Simulation summary

formula & theory & VBM of the film relative to the substrate [eV] & CBM of the film relative to the substrate [eV] \\
\hline
LaSb$_{5}$O$_{12}$(10$\bar{1}$4) grown on cubic copper(I) iodide (110) & r2SCAN+rVV10 with HSE06 band edges & -2.18 & -0.0341 \\
AgIn$_{5}$Se$_{8}$(001) grown on gallium arsenide (100), coincidence cell 2 & r2SCAN+rVV10 with HSE06 band edges & -1.61 & -1.73 \\
strontium sulfide (100) grown on LiAlGe(110), coincidence cell 2 & r2SCAN+rVV10 with HSE06 band edges & -2.59 & 0.505 \\
tricalcium tungstate (10$\bar{1}$) grown on AlGaAs$_{2}$(100) [zincblende (110)] & r2SCAN+rVV10 with HSE06 band edges & -3.46 & -0.586 \\
C2/m As2Te3(001) on R-3m La2GeI2(0001) & r2SCAN+rVV10 with HSE06 band edges & 0.268 & 0.297 \\
potassium fluoride (100) grown on lithium bromide (100) & r2SCAN+rVV10 with HSE06 band edges & -2.42 & -0.155 \\
P63/mmc GaS(0001) on R-3m NaInSe2(01-12) & r2SCAN+rVV10 with HSE06 band edges & 0.484 & 0.980 \\
copper indium sulfide (110) grown on lanthanum nitride (100) & r2SCAN+rVV10 with HSE06 band edges & 0.215 & 0.761 \\
triclinic HZO(001) [baddeleyite (001)] grown on cubic hafnium oxide (110), coincidence cell 2 & r2SCAN+rVV10 with HSE06 band edges & -0.749 & -0.813 \\
YNiBi(110) grown on boron subarsenide (10$\bar{1}$1) & r2SCAN+rVV10 with HSE06 band edges & 2.07 & -1.10 \\
Ca$_{3}$GeO(121) grown on tin dioxide (110) & r2SCAN+rVV10 with HSE06 band edges & 3.52 & 1.28 \\
Cs$_{2}$HgO$_{2}$(101) grown on strontium hafnate (010) & r2SCAN+rVV10 with HSE06 band edges & -0.177 & -2.51 \\